Calculated properties

wurtzite gallium(III) nitride, Au-on-Ga substitution (AuGa), charge -2, atom: Ga with 4 N at 1.87 to 1.98 Å, 3.2 Å from the defect; r²SCAN ΔSCF (remark: such values missed their lab check, which had only other elements); Ga 2p core-electron binding energy shift (ΔCEBE) relative to the pristine lattice: -0.97 eV; initial-state term of ΔE<sub>B</sub>(Ga 2p) (defective minus perfect crystal): -0.95 eV; final-state contribution to the Ga 2p core-level shift relative to the perfect crystal: -0.02 eV
amorphous oxide of In and Ga in the atomic ratio 3:1, Ga atom (neighbours O at 1.81, 1.85 and 1.86 Å; H at 1.64 Å; nearest metal In at 3.07 Å; 1.63 Å from the defect) at an O vacancy holding one H (charge -1; as H on metal; the missing O was bonded to 3 In and 1 Ga; nearest metals Ga at 1.6 Å, In at 2.3 Å, In at 2.6 Å, In at 3.0 Å and In at 3.6 Å); HSE06 ΔSCF on r²SCAN geometries (remark: not checked against measurements; a learned potential made the glass; it may ionize in a larger cell; metals trap two of the electrons, and in HSE06 such forms are almost never as stable as charge +1; without the cell's charged background, about 0.2 eV higher per unit of positive charge); ΔE<sub>B</sub>(Ga 2p) with respect to the pristine-film Ga average: 0.05 eV
low-density non-crystalline InGaZnO<sub>4</sub> (mass density 5.24 g/cm³), Ga atom (with a share of the trapped electrons; neighbours O at 1.87, 1.91 and 1.98 Å; nearest metal In at 2.70 Å; 1.52 Å from the defect) at an O vacancy (charge 0; the missing O was bonded to 1 In, 1 Ga and 1 Zn; nearest metals Ga at 1.5 Å, In at 1.9 Å, Zn at 3.0 Å, Zn at 3.4 Å and Zn at 3.7 Å); HSE06 ΔSCF on r²SCAN geometries (remark: not checked against measurements; a learned potential made the glass); ΔE<sub>B</sub>(Ga 2p) with respect to the pristine-film Ga average: -0.09 eV
amorphous oxide of Ga and Zn in the atomic ratio 5:1, Ga atom (neighbours O at 1.83, 1.86 and 1.88 Å; H at 1.57 Å; nearest metal Zn at 2.96 Å; 1.57 Å from the defect) at an O vacancy holding two H (charge +2; as one H on metal and a hydroxyl; the missing O was bonded to 2 Ga and 2 Zn; nearest metals Ga at 1.8 Å, Zn at 2.2 Å, Ga at 2.3 Å, Zn at 2.5 Å and Ga at 3.2 Å); LAK ΔSCF on r²SCAN geometries (remark: not checked against measurements; a learned potential made the glass; without the cell's charged background, about 0.2 eV higher per unit of positive charge); ΔE<sub>B</sub>(Ga 2p) with respect to the pristine-film Ga average: 0.02 eV
non-crystalline HfO<sub>2</sub> layer over a non-crystalline InGa<sub>3</sub>Zn<sub>2</sub>O<sub>8</sub> underlayer, Ga atom (bonded to 3 O at 1.82 to 1.84 Å and 1 N at 1.86 Å; bonded to the added N; 6.8 Å into the amorphous InGa3Zn2O8 from the interface) at an O vacancy with added N (charge -1; 6.2 Å into the amorphous InGa3Zn2O8 from the interface) in a stack; HSE06 ΔSCF (remark: atoms' shifts narrowly missed their lab check; one small model of the interface; includes a wider rearrangement of the stack); Ga 2p BE shift vs. the same atom without the defect: -0.88 eV
amorphous mixed oxide of indium, gallium and zinc in the atomic proportions 2:3:1, Ga atom (neighbours O at 1.84, 2.00, 2.03 and 2.10 Å; H at 1.61 Å; nearest metal In at 3.08 Å; 1.61 Å from the defect) at an O vacancy holding one H (charge +1; as H on metal; the missing O was bonded to 1 In and 2 Ga; nearest metals Ga at 1.8 Å, In at 2.2 Å, Ga at 2.9 Å, Ga at 3.4 Å and Ga at 3.6 Å); LAK ΔSCF on r²SCAN geometries (remark: not checked against measurements; a learned potential made the glass; includes a lasting rearrangement of the glass; without the cell's charged background, about 0.2 eV higher per unit of positive charge); ΔE<sub>B</sub>(Ga 2p) with respect to the pristine-film Ga average: 0.27 eV
non-crystalline HfO<sub>2</sub> layer over a non-crystalline InGaZn<sub>4</sub>O<sub>7</sub> underlayer, Ga atom (bonded to 4 O at 1.82 to 1.92 Å; 7.0 Å into the amorphous InGaZn4O7 from the interface) in a stack; HSE06 ΔSCF (remark: atoms' shifts narrowly missed their lab check; one small model of the interface); core-level shift (CLS) of Ga 2p from its mean binding energy at interior sites of the amorphous InGaZn<sub>4</sub>O<sub>7</sub>: -0.05 eV
amorphous mixed oxide of indium, gallium and zinc in the atomic proportions 1:3:2, Ga atom (with a share of the trapped electrons; neighbours O at 1.85, 1.89 and 1.95 Å; nearest metal Ga at 2.54 Å; 2.38 Å from the defect) at interstitial H (charge -1; as a hydroxyl; nearest metals Ga at 2.4 Å, In at 2.7 Å, In at 2.8 Å, Ga at 3.1 Å and Zn at 3.4 Å); LAK ΔSCF on r²SCAN geometries (remark: not checked against measurements; a learned potential made the glass; metals trap two of the electrons, and in HSE06 such forms are almost never as stable as charge +1; without the cell's charged background, about 0.2 eV higher per unit of positive charge); ΔE<sub>B</sub>(Ga 2p) with respect to the pristine-film Ga average: -0.51 eV
amorphous mixed oxide of indium, gallium and zinc in the atomic proportions 2:1:1, Ga atom (neighbours O at 1.84, 1.86, 1.86 and 1.87 Å; nearest metal In at 2.94 Å), defect-free, quenched sample 7; HSE06 ΔSCF on r²SCAN geometries (remark: not checked against measurements; a learned potential made the glass); ΔE<sub>B</sub>(Ga 2p) with respect to the pristine-film Ga average: -0.13 eV
Ga<sub>2</sub>O<sub>3</sub> with an amorphous structure, Ga atom (neighbours O at 1.79, 1.85, 1.90 and 1.93 Å; nearest metal Ga at 2.71 Å; 3.42 Å from the defect) at an O vacancy (charge +2; the missing O was bonded to 3 Ga; nearest metals Ga at 1.8 Å, Ga at 2.2 Å, Ga at 2.4 Å, Ga at 2.4 Å and Ga at 3.2 Å); HSE06 ΔSCF on r²SCAN geometries (remark: not checked against measurements; a learned potential made the glass; includes a lasting rearrangement of the glass; without the cell's charged background, about 0.2 eV higher per unit of positive charge); ΔE<sub>B</sub>(Ga 2p) with respect to the pristine-film Ga average: 0.41 eV
CuAu-I ordered InGaAs2 (P-4m2), vacancy of In next to interstitial H, In and Ga in alternate (001) planes (the real alloy is mostly random), charge -2, atom: Ga with 4 As at 2.44 to 2.52 Å, 4.1 Å from the defect; HSE06 ΔSCF on r²SCAN geometries (remark: such values missed their lab check, which had only other elements; one k-point can split like atoms by about 0.3 eV); Ga 2p core-electron binding energy shift (ΔCEBE) relative to the pristine lattice: -0.59 eV
amorphous oxide of Ga and Zn in the atomic ratio 2:1, Ga atom (neighbours O at 1.82, 1.86 and 1.86 Å; H at 1.68 Å; nearest metal Zn at 2.91 Å; 1.68 Å from the defect) at an O vacancy holding one H (charge -1; as H on metal; the missing O was bonded to 3 Ga; nearest metals Ga at 1.9 Å, Ga at 1.9 Å, Ga at 2.3 Å, Zn at 3.2 Å and Ga at 3.3 Å); HSE06 ΔSCF on r²SCAN geometries (remark: not checked against measurements; a learned potential made the glass; metals trap two of the electrons, and in HSE06 such forms are almost never as stable as charge +1; without the cell's charged background, about 0.2 eV higher per unit of positive charge); ΔE<sub>B</sub>(Ga 2p) with respect to the pristine-film Ga average: -0.15 eV
zinc-blende gallium(III) arsenide, Ru interstitial defect (Ru<sub>i</sub>), charge +2, atom: Ga with 4 As at 2.40 to 2.50 Å and 1 Ru at 2.61 Å, 2.6 Å from the defect; r²SCAN ΔSCF (remark: such values missed their lab check, which had only other elements; one k-point can split like atoms by about 0.3 eV); Ga 2p core-electron binding energy shift (ΔCEBE) relative to the pristine lattice: 0.62 eV; initial-state term of ΔE<sub>B</sub>(Ga 2p) (defective minus perfect crystal): 0.71 eV; final-state contribution to the Ga 2p core-level shift relative to the perfect crystal: -0.09 eV
amorphous mixed oxide of indium, gallium and zinc in the atomic proportions 1:1:2, Ga atom (neighbours O at 1.85, 1.86 and 1.88 Å; H at 1.70 Å; nearest metal Ga at 3.14 Å; 1.7 Å from the defect) at an O vacancy holding one H (charge +1; as H on metal; the missing O was bonded to 2 Ga and 1 Zn; nearest metals Ga at 1.8 Å, Ga at 2.1 Å, Ga at 3.2 Å, Zn at 3.4 Å and Zn at 3.4 Å); r²SCAN ΔSCF (remark: not checked against measurements; a learned potential made the glass; includes a lasting rearrangement of the glass; without the cell's charged background, about 0.2 eV higher per unit of positive charge); ΔE<sub>B</sub>(Ga 2p) with respect to the pristine-film Ga average: 0.60 eV
amorphous In-Ga oxide (In:Ga = 2:1), random atom, defect-free; HSE06 ΔSCF on r²SCAN geometries (remark: not checked against measurements; a learned potential made the glass); mean Ga 2p core-level binding-energy shift over 4 sites (relative to the Ga mean in the defect-free film): 0.03 eV; Ga 2p chemical shift with respect to the average Ga 2p binding energy in the defect-free film, lowest of 4 sites: -0.15 eV; Ga 2p BE shift vs. the defect-free film's Ga mean (highest of 4 sites): 0.25 eV; Ga 2p XPS BE shift variability between sites (1 SD, n = 4): 0.17 eV; mean In 3d core-level binding-energy shift over 4 sites (relative to the In mean in the defect-free film): -0.06 eV; In 3d chemical shift with respect to the average In 3d binding energy in the defect-free film, lowest of 4 sites: -0.10 eV
Si3N4 on the polar faces of GaN, Ga atom (bonded to 3 N at 1.86 to 1.88 Å; 0.0 Å from the defect's centre; 1.1 Å into the GaN from the interface at the Ga face (0001) of GaN) at a Ga dangling bond (backed by three N) (charge +1; 1.1 Å into the GaN from the interface at the Ga face (0001) of GaN) in a stack; r²SCAN ΔSCF on HSE06 geometries (remark: atoms' shifts narrowly missed their lab check; one small model of the interface); Ga 2p core-level shift relative to the mean binding energy inside defect-free GaN: 1.24 eV
amorphous mixed oxide of indium, gallium and zinc in the atomic proportions 1:1:4, Ga atom (neighbours O at 1.80, 1.85, 1.85 and 1.85 Å; nearest metal Zn at 2.90 Å), defect-free, quenched sample 1; LAK ΔSCF on r²SCAN geometries (remark: not checked against measurements; a learned potential made the glass); ΔE<sub>B</sub>(Ga 2p) with respect to the pristine-film Ga average: -0.10 eV
amorphous oxide of Ga and Zn in the atomic ratio 1:5, Ga atom (with a share of the trapped electrons; neighbours O at 1.84, 1.89 and 1.96 Å; nearest metal Zn at 2.35 Å; 3.86 Å from the defect) at interstitial H (charge -1; as a hydroxyl; nearest metals Zn at 2.4 Å, Zn at 2.4 Å, Zn at 2.4 Å, Ga at 2.9 Å and Zn at 2.9 Å); HSE06 ΔSCF on r²SCAN geometries (remark: not checked against measurements; a learned potential made the glass; metals trap two of the electrons, and in HSE06 such forms are almost never as stable as charge +1; without the cell's charged background, about 0.2 eV higher per unit of positive charge); ΔE<sub>B</sub>(Ga 2p) with respect to the pristine-film Ga average: -0.87 eV
amorphous mixed oxide of indium, gallium and zinc in the atomic proportions 10:1:1, Ga atom (with a share of the trapped electrons; neighbours O at 1.82, 1.89 and 1.89 Å; nearest metal In at 3.05 Å; 1.81 Å from the defect) at an O vacancy (charge 0; the missing O was bonded to 2 In and 1 Ga; nearest metals Ga at 1.8 Å, In at 2.1 Å, In at 2.6 Å, In at 3.1 Å and In at 3.2 Å); LAK ΔSCF on r²SCAN geometries (remark: not checked against measurements; a learned potential made the glass; it may ionize in a larger cell); ΔE<sub>B</sub>(Ga 2p) with respect to the pristine-film Ga average: -0.85 eV
amorphous mixed oxide of indium, gallium and zinc in the atomic proportions 1:4:1, Ga atom (with a share of the trapped electrons; neighbours O at 1.90, 1.90 and 1.91 Å; nearest metal Ga at 2.46 Å; 1.57 Å from the defect) at an O vacancy (charge 0; the missing O was bonded to 1 In and 2 Ga; nearest metals Ga at 1.3 Å, Ga at 1.6 Å, In at 2.2 Å, In at 3.4 Å and Ga at 3.4 Å); HSE06 ΔSCF on r²SCAN geometries (remark: not checked against measurements; a learned potential made the glass); ΔE<sub>B</sub>(Ga 2p) with respect to the pristine-film Ga average: -0.27 eV
amorphous mixed oxide of indium, gallium and zinc in the atomic proportions 4:1:1, Ga atom (neighbours O at 1.87, 1.92, 1.93, 1.93 and 2.00 Å; nearest metal In at 2.96 Å), defect-free, quenched sample 3; r²SCAN ΔSCF (remark: not checked against measurements; a learned potential made the glass); ΔE<sub>B</sub>(Ga 2p) with respect to the pristine-film Ga average: -0.07 eV
amorphous oxide of Ga and Zn in the atomic ratio 1:1, metal atom (of those within 4 Å) whose 1s level changes most at interstitial H (charge +1); HSE06 ΔSCF on r²SCAN geometries (remark: not checked against measurements; a learned potential made the glass; without the cell's charged background, about 0.2 eV higher per unit of positive charge; some sites include a lasting rearrangement of the glass); Ga 2p core-level shift (CLS) averaged over 5 Ga sites and referenced to the mean Ga binding energy in the defect-free film: 0.42 eV; ΔE<sub>B</sub>(Ga 2p) relative to the Ga average in the defect-free film (minimum of 5 Ga sites): 0.14 eV; Ga 2p core-level shift (CLS) from the mean Ga 2p BE of the defect-free film, maximum across the 5 sites that are Ga: 0.77 eV
amorphous mixed oxide of indium, gallium and zinc in the atomic proportions 2:2:1, random atom, defect-free; HSE06 ΔSCF on r²SCAN geometries (remark: not checked against measurements; a learned potential made the glass); mean Ga 2p core-level binding-energy shift over 16 sites (relative to the Ga mean in the defect-free film): -0.10 eV; Ga 2p chemical shift with respect to the average Ga 2p binding energy in the defect-free film, lowest of 16 sites: -0.49 eV; Ga 2p BE shift vs. the defect-free film's Ga mean (highest of 16 sites): 0.27 eV; Ga 2p XPS BE shift variability between sites (1 SD, n = 16): 0.18 eV; mean Ga 2p core-level binding-energy shift over the 9 sites bonded to 4 O (relative to the Ga mean in the defect-free film): -0.06 eV; mean Ga 2p core-level binding-energy shift over the 7 sites bonded to 5 O (relative to the Ga mean in the defect-free film): -0.15 eV
amorphous mixed oxide of indium, gallium and zinc in the atomic proportions 1:3:6, Ga atom (with a share of the trapped electrons; neighbours O at 1.83, 1.86 and 2.04 Å; nearest metal Ga at 2.41 Å; 1.7 Å from the defect) at an O vacancy holding one H (charge -1; as H on metal; the missing O was bonded to 1 In, 2 Ga and 1 Zn; nearest metals Ga at 1.7 Å, Ga at 1.7 Å, Zn at 1.9 Å, In at 2.6 Å and Ga at 3.2 Å); r²SCAN ΔSCF (remark: not checked against measurements; a learned potential made the glass; metals trap two of the electrons, and in HSE06 such forms are almost never as stable as charge +1; without the cell's charged background, about 0.2 eV higher per unit of positive charge); ΔE<sub>B</sub>(Ga 2p) with respect to the pristine-film Ga average: -0.62 eV